Computed values

| formula | space group | method | interband ε2 (3 eV) | interband ε2 (5 eV) |
|---|---|---|---|---|
| tetragonal Sr2Pd4AgGa3 | P-4m2 | r2SCAN | 6.9 | 4.1 |